Computed values

Formula, Space group, Theory, Result
Cs2Pt(CO3)2, C2/m, DFT-r2SCAN, nearest-neighbour C–O distance 1.24 Å; nearest-neighbour Pt–O distance 2.04 Å; nearest-neighbour Cs–O distance 3.02 Å
Ba4PuRu3O12, "R-3m, no. 166", DFT-r2SCAN, nearest-neighbour Ru–O distance 1.96 Å; nearest-neighbour Pu–O distance 2.17 Å; nearest-neighbour Ba–O distance 2.79 Å
SrLaAgSe3, Pnma, r2SCAN+rVV10, nearest-neighbour Ag–Se distance 2.62 Å; nearest-neighbour La–Se distance 2.99 Å; nearest-neighbour Sr–Se distance 3.13 Å
HS2IO8, "P2_1/c, no. 14", r2SCAN+rVV10, nearest-neighbour H–O distance 1.01 Å; nearest-neighbour S–O distance 1.42 Å; nearest-neighbour I–O distance 2.01 Å
Y2ZrIn, "P4/mmm, no. 123", DFT-r2SCAN, nearest-neighbour Y–In distance 3.26 Å; nearest-neighbour Y–Zr distance 3.37 Å
TaW2Cr, "F-43m, no. 216", DFT-r2SCAN, nearest-neighbour Ta–Cr distance 2.71 Å; nearest-neighbour Ta–W distance 2.71 Å; smallest tungsten–tungsten separation d_min 2.71 Å
C12H14N2S6, P-1, r2SCAN+rVV10, nearest-neighbour C–H distance 1.09 Å; nearest-neighbour C–N distance 1.37 Å; smallest carbon–carbon separation d_min 1.38 Å; nearest-neighbour C–S distance 1.64 Å
SrAgNpTe3, P21/m, r2SCAN+rVV10, nearest-neighbour Ag–Te distance 2.85 Å; nearest-neighbour Np–Te distance 3.11 Å; nearest-neighbour Sr–Te distance 3.35 Å